Calculated properties

| formula | symmetry | case | functional | remark | result | measured |
|---|---|---|---|---|---|---|
| BaOsGeO6 | P-31m | - | MACE-MPA-0 (machine-learned potential) | - | shear sound speed (polycrystalline) 1.981 km s⁻¹; θD^el 265.1 K | - |
| Cu2Sb-type MnAlGe | P4/nmm | +1% uniaxial strain along [100] | TASK | - | magnetic moment 0.99 Bohr magnetons per atom | unstrained MnAlGe (Cu2Sb type, P4/nmm): saturation moment per atom = 0.567 μB |
| GaNiPdY2 | Imm2, #44 | - | PET-OMat-S (machine-learned potential) | - | formation enthalpy -0.72 eV/atom | - |
| BaGe2 | I4/mmm, #139 | - | DFT-HSE06 | doubtful: it includes the strain energy of another functional's geometry | total-energy difference E − E_I41/amd 226.6 meV per atom | - |